Calculated properties

| Compound | Symmetry | Functional | Remark | Size of the spin polarisation at Fermi level [%] |
|---|---|---|---|---|
| tetragonal ThFe2Ge2 | No. 139 | r²SCAN | the magnetic order is undecided | 0.0 |